Calculated properties

We ran ωB97M-V//PBE0-D3(BJ) on gaseous NiCl2(OMe2) and found that its spin multiplicity of the lowest-energy spin state is 3.